amorphous In2O3, O atom (bonded to 4 In; 3.04 Å from the defect) (the higher in shift of 2 such) at an O vacancy holding one H (charge +1; as H on metal; the missing O was bonded to 4 In; nearest metals In at 2.0 Å, In at 2.4 Å, In at 2.5 Å, In at 2.6 Å and In at 3.4 Å) / r²SCAN (remark: not checked against measurements; a learned potential made the glass; without the cell's charged background, about 0.2 eV higher per unit of positive charge; with the core hole its sign may differ) / O 1s binding energy shift in the initial-state approximation, relative to the O mean in the pristine film: 0.09 eV / initial-state ΔBE(O 1s) vs. the same atom without the defect: 0.01 eV
amorphous gallium-zinc oxide (1:1 Ga:Zn), Ga atom (with a share of the trapped electrons; neighbours O at 1.86, 1.90 and 1.98 Å; nearest metal Zn at 2.44 Å; 3.14 Å from the defect) at an O vacancy holding one H (charge -1; as H on metal; the missing O was bonded to 2 Ga and 1 Zn; nearest metals Zn at 1.7 Å, Ga at 1.9 Å, Zn at 2.5 Å, Zn at 3.0 Å and Ga at 3.1 Å) / HSE06 on r²SCAN geometries (remark: such values missed their lab check; a learned potential made the glass; metals trap two of the electrons; includes a lasting rearrangement of the glass) / ⁷¹Ga NMR quadrupolar coupling parameter C_Q: -28.4 MHz / electric-field-gradient (EFG) asymmetry η: 0.66
polar orthorhombic (Pca21) HfO2 with Ti on 6.25% of the cation sites, film orientation (111), biaxial strain -2%, one Hf30Ti2O64 SQS, switching path: uniform, polar ↔ spacer layer swap / r²SCAN+rVV10 / mean distance moved by the anions relative to the cations: 0.602 Å / average effective charge carried by an anion during switching: -1.96 e
gaseous WF2, name: tungsten difluoride / binary-encounter-Bethe (BEB) theory on G0W0 levels//ωB97X-D3(BJ) (remark: not checked against measurements; a ground state's spin is unsure) / maximum total electron ionization cross section σ_max: 7.74 Å² / peak position of the electron-impact ionization cross section: 82 eV
Al(CH3CH(CH2)CH3)F2 adsorbed on Al-terminated Ni2Al3(10-11) / rev-vdW-DF2 (remark: this method missed its lab check) / adsorption energy ΔE_ads (exothermic negative): -2.44 eV / formation energy w.r.t. Al(s) + CH4(g) + HF(g) + H2(g): -2.56 eV
chlorine substituting for oxygen in amorphous gallium zinc oxide with Ga:Zn = 5:1, O site originally coordinated by three Ga atoms at 1.79, 1.88 and 1.91 Å / r²SCAN (remark: a learned potential made the glass; not checked against measurements; one site in one model) / Fermi level, counted upwards from the conduction band minimum, at which the ion takes two electrons and parts into a neutral O vacancy and a distant ion (charge +1): -0.59 eV
unbroken C-O bond near the SiO2-on-4H-SiC(1-100) interface, 0.4 Å into the amorphous SiO2 from interface 1, total charge 0, reaction: C-O + H2 → C-H + H-O / RPBE (remark: one path at one site in one model; may include a change elsewhere in the stack; not checked against measurements) / ETS − EIS: 2.30 eV / Ea,rev: 3.86 eV / reaction energy ΔEr (EFS − EIS): -1.56 eV
wurtzite AlN, nickel on the aluminum site, charge -1, spin 1, about Cs symmetry, nucleus: Ni with 4 N at 2.01 to 2.03 Å, part of the defect and with the most spin / HSE06 (remark: not checked against measurements) / nuclear quadrupole coupling constant e²qQ/h of ⁶¹Ni: -32.1 MHz / EFG asymmetry (Vxx − Vyy)/Vzz: 0.67
Si2N2O (Cmc21), complex formed by nitrogen on the oxygen site and carbon on the nitrogen site, charge +1, spin 1/2, about C1 symmetry, nucleus: N with 1 C at 1.48 Å and 2 Si at 1.71 to 1.87 Å, part of the defect and with the most spin / PBEsol on HSE06 geometries / isotropic hyperfine parameter A_iso of ¹⁴N: 11.3 MHz / dipolar hyperfine coupling T of ¹⁴N (A∥ = A_iso + 2T): 19.6 MHz / ¹⁴N nuclear quadrupole coupling constant: -2.91 MHz / spin density integrated over the atom's Voronoi cell: 0.389 electrons
Cl-terminated Ge(100)-(2×1) (one Cl on each dimer atom) after adsorption of 1.6 O per nm², removal of one surface atom as GeO(g), surface unit cell of 1.28 nm² / rev-vdW-DF2//r²SCAN+rVV10 (remark: not checked against measurements; a rebuilt layer, which a real surface needn't reach; an upper bound) / energy required for removal at the least strongly held site found, any ligands being taken from the surface: 2.74 eV
an SnS-type monolayer of SiGeSeTe (Si and Se above, Ge and Te below), in a form with the cell's two metals shifted opposite ways, on the polar form's lattice / r²SCAN (remark: not checked against measurements; the gap closes away from the polar form, so it's sensitive to the k-mesh) / ΔE vs. the polar structure: 282.00 meV per 4-atom cell
zircon-type HfSiO4, copper on the hafnium site, charge -2, spin 1/2, about C2v symmetry, nucleus: Cu with 4 O at 2.06 to 2.11 Å, part of the defect and with the most spin / HSE06 (remark: transition-metal guests' couplings missed their lab check; much of the isotropic part may be the PAW potential's error; the orbital term is left out, and may be large) / isotropic hyperfine coupling constant a_iso for ⁶³Cu: -255 MHz
Ge(001)-(2×1)-Cl surface, neutral S atom on Ge's site, surface cell area 1.28 nm² / RPBE//r²SCAN+rVV10 (remark: r2SCAN+rVV10 missed its lab check; includes a rearrangement of the surface) / layer-9-to-layer-3 segregation energy, inter-row position, negative values favour segregation: -0.27 eV / third-layer segregation energy under a dimer row, referenced to the ninth layer, negative if favourable: -0.71 eV
the reaction CH3OH* → CH3O* + H* on Ir(111) precovered with 3.9 CO per nm², 1.03 nm² cell / r²SCAN+rVV10//rev-vdW-DF2 (remark: the same calculation in rev-vdW-DF2 missed its lab check on clean surfaces' barriers) / energy barrier for the surface reaction from the adsorbed initial state: 0.78 eV / activation energy of the reverse reaction from the separately adsorbed products: 0.52 eV / ΔETS relative to the clean surface (gas-phase reference for both): 0.10 eV
4H-SiC (P63mc), F on C's site next to interstitial F, on the quasi-cubic site of C, net spin 0 μB at charge +2 and 1 μB at charge +1 / DD-r²SCAN (remark: from an extrapolated curve; such barriers missed their lab check, and real ones can be far lower) / classical electron capture barrier at charge +2 from the configuration coordinate diagram: 1.19 eV
monoclinic ZrO2, complex formed by germanium on the zirconium site and aluminum on the zirconium site, ground-state configuration in each charge state / HSE06 (remark: not checked against measurements) / defect relaxation volume in charge state -3 at EF = E_VBM: 5.6 Å³ / relaxation volume in charge state -3 with the Fermi level at the conduction band minimum: 7.3 Å³ / linear strain dependence of the formation energy under in-plane biaxial tension on (001), defect charge -3, Fermi level pinned at the valence band edge: -86 meV/% / formation energy strain slope, uniaxial tension ∥ [100], q = -3, EF − E_VBM = 0: -165 meV/%
reactant complex of the gas-phase ligand exchange NiCp(NO) + Al(CH3)3 → Ni(CH3)(NO) + Al(CH3)2Cp, calculated as a singlet / ωB97X-D3(BJ) (remark: spin-contaminated) / Ni–C distance (bond broken in the reaction): 2.13 Å / MBO of the Ni–C bond that breaks in the reaction: 1.84 / Al–C distance (bond broken in the reaction): 1.96 Å / MBO of the Al–C bond that breaks in the reaction: 1.07 / d(Ni–C) for the bond formed by the reaction: 3.54 Å / MBO of the Ni–C bond that forms in the reaction: 0.00
ferroelectric LiNbO3 (R3c), vanadium (V, which isn't a vacancy) on Li's site, with the pure elements as reservoirs / HSE06 (remark: a hybrid suits this metal reservoir poorly; not checked against measurements) / midgap formation energy: -2.79 eV / stable charge state q at midgap EF: 3 e / defect formation energy at the valence band maximum (q = +4): -12.54 eV / defect formation energy at the valence band maximum (q = +3): -10.48 eV / defect formation energy at the valence band maximum (q = +2): -7.83 eV / defect formation energy at the valence band maximum (q = +1): -3.96 eV
surface reaction CH3OH_ads → CH3O_ads + H_ads on Ru(10-15) with 8.9 × 10¹⁴ cm⁻² of preadsorbed CO, 1.35 nm² surface supercell / optB88-vdW//rev-vdW-DF2 (remark: the same calculation in rev-vdW-DF2 missed its lab check on clean surfaces' barriers; the layer rearranges into a higher form than its reference, and a lower one may exist; the search may have missed a lower arrangement of the layer; any barrier to entering the layer is left out) / transition-state energy relative to the gas-phase reactant: -0.33 eV
ZrHfO4 (Pc), complex formed by fluorine on the oxygen site and aluminum on the hafnium site, polar orthorhombic phase, Hf and Zr in alternate (001) planes, charge -1, spin 1/2, on the O site with 2 Hf and 1 Zr at a mean 2.11 Å, about C1 symmetry, nucleus: Zr with 7 O at 2.04 to 2.30 Å, 3.55 Å from the atom with the most spin / DD-PBE0 on HSE06 geometries (remark: hardly checked against measurements for such a metal; the orbital term is left out, and may be large; the isotropic part lacks core polarization) / ⁹¹Zr anisotropic hyperfine coupling constant b (A∥ = a + 2b): 0.58 MHz
adsorbate-free RuAl(110), ordered monolayer of the thiol C8H18S (R-SH → RS* + ½ H2, R = octyl), 3.19 molecules/nm², 2 per cell / rev-vdW-DF2 (remark: this kind of calculation missed its lab check; r2SCAN+rVV10's magnetism here may be an artefact; such changes were mostly too negative) / work-function modification Δϕ due to the coating: -1.04 eV
surface reaction RhCl* + H* = Rh* + HCl* on the (100) facet of Rh / rev-vdW-DF2 (remark: this method missed its lab check; freeing the products takes more than this barrier; no saddle, and the path may rise further; a reactant or product has no intact minimum) / proposed-path barrier height with the reactants adsorbed far apart as the zero of energy: 1.52 eV
vapor-phase conversion of Sn(CH3)4 to Sn(N(CH3)2)(CH3)3 by ligand exchange with SiH3N(CH3)2 (byproduct SiH3CH3) / transition-state theory with Eckart tunneling on ωB97M-V//ωB97X-D3(BJ) (remark: not checked against measurements) / common logarithm of the limiting high-pressure reaction probability per collision at 100 °C: -29.8 / common logarithm of the limiting high-pressure reaction probability per collision at 200 °C: -24.9 / common logarithm of the limiting high-pressure reaction probability per collision at 300 °C: -21.7 / common logarithm of the limiting high-pressure reaction probability per collision at 400 °C: -19.5
transfer of one hydrogen atom from CH3OH* to the surface, leaving CH2OH*, on Mo(110) initially covered with 2.3 EtCp groups/nm², 1.75 nm² surface supercell / RPBE//rev-vdW-DF2 (remark: not checked against measurements) / energy of reaction with all species adsorbed separately: 0.28 eV
slab of GaN(10-10) with one NH2 adsorbed at each top-layer Ga site and one H at each top-layer N site, etch step *Ga + *NH + HF(g) + H2O(g) → *Ga-F + *NH-H + H2O(g) (HF splitting its H-F bond over Ga and NH, with H2O as the proton's relay), 0.99 nm² supercell / HSE06-D3(BJ)//r²SCAN+rVV10 (remark: not checked against measurements; a better way to the gas may need less) / energy required to desorb the volatile reaction product: 0.86 eV
A-type La2O3, carbon on the oxygen site, total magnetization (μB): 0 for q = +6, 1 for q = +5, metastable minimum for q = +6 / DD-r²SCAN (remark: one charge is never the lowest (negative U); an unsure charge correction; other motions may carry the capture; such barriers missed their lab check, and real ones can be far lower) / Marcus barrier for electron capture in charge state +6: 0.09 eV
amorphous In-Ga-Zn oxide (In:Ga:Zn = 1:1:4), O atom (bonded to 2 In and 2 Zn; 3.28 Å from the defect) at an O vacancy (charge 0; the missing O was bonded to 2 In and 2 Zn; nearest metals In at 1.5 Å, Zn at 1.8 Å, Zn at 2.2 Å, Ga at 3.0 Å and In at 3.1 Å) / LAK on r²SCAN geometries (remark: such values missed their lab check; a learned potential made the glass) / ¹⁷O quadrupolar coupling constant C_Q: 2.65 MHz
monoclinic HfO2 (P21/c), Al on Hf's site next to S on O's site, charge 0, spin 1/2, on the O site with 3 Hf at a mean 2.08 Å, about C1 symmetry, nucleus: Hf with 7 O at 2.04 to 2.27 Å, 3.53 Å from the atom with the most spin / HSE06 (remark: this charge is never the stable one) / spin density integrated over the atom's Voronoi cell: -0.003 electrons / integrated d spin density inside the atomic PAW sphere: -0.003 electrons
a-In–Ga–Zn–O with cation ratio In:Ga:Zn = 4:1:1, O atom (bonded to 4 In at 2.13 to 2.32 Å), sample 7, generated by quenching, no defect introduced / r²SCAN with semicore states (remark: such values missed their lab check; a learned potential made the glass) / ¹⁷O quadrupolar coupling constant C_Q: 2.27 MHz
amorphous TiO2 with one added Ir atom, +2 charge state, Fermi level at the middle of the gap, averaged over supercells using the most stable site in each / DD-PBE0 on r²SCAN geometries (remark: not checked against measurements; a learned potential made the glass) / formation energy with μ_Ir set to the energy of an isolated Ir atom: -5.60 eV
an O vacancy near the interface of orthorhombic Hf0.5Zr0.5O2(100) on amorphous Al2O3, 0.8 Å into the orthorhombic Hf0.5Zr0.5O2 from interface 1, total charge 0, reaction: the O vacancy + H2 → 2 H on its cations / r²SCAN (remark: one path at one site in one model; the bonds that change differ from those named; the start was held apart, and is no minimum; a carrier stays in the bands, so the reacting atoms have another charge; only H's modes are counted; not checked against measurements) / ΔE_ZPE‡ (forward, H): -0.074 eV / change in forward barrier height due to zero-point energy, deuterated: -0.052 eV / zero-point energy correction to the reverse barrier for hydrogen: -0.144 eV / ZPVE correction to the reverse reaction barrier with D: -0.102 eV / reaction-energy shift from zero-point motion for ¹H: 0.070 eV / zero-point energy correction to the reaction energy, with deuterium: 0.050 eV
the gas-phase reaction Hf(OMe)3(SH) → Hf(OMe)3 + SH / a collision-limit estimate on PBE0-D3(BJ) (remark: not checked against measurements) / log10 of an upper bound on the high-pressure rate constant in s⁻¹ at 200 °C: -25.2 / log10 of an upper bound on the high-pressure rate constant in s⁻¹ at 300 °C: -17.6 / log10 of an upper bound on the high-pressure rate constant in s⁻¹ at 400 °C: -12.3